formula	symmetry	case	functional	remark	result	experimental value
NpP	Fm-3m	-	PET-OMat-S (machine-learned potential)	-	volume 22 Å³ per atom	-
diindium pentatelluride	Cmc21	-	r²SCAN+rVV10	-	formation energy -0.3 eV per atom	In2Te5 (phase not stated): formation enthalpy = -191.7 kJ/mol
TaMoS2Se2	-	free-standing 2D crystal, uniaxial strain of +4% parallel to the shortest primitive vector, no Poisson relaxation	DFT-PBEsol	doubtful	work function 5.9 eV	-
Sc3Co4Cu	R-3m	-	DFT-r2SCAN	-	formation energy -0.1 eV per atom	-